## P substituting for Al at the Σ5 (310)[001] symmetric tilt grain boundary in CsCl-type RhAl, substituting for Al 0.2 Å from the boundary plane, one solute atom per 0.84 nm²
r2SCAN results
remark: not checked against measurements; the solute relaxes over 1 Å off that site
segregation energy from a substitutional site in bulk RhAl (negative if bound): -1.66 eV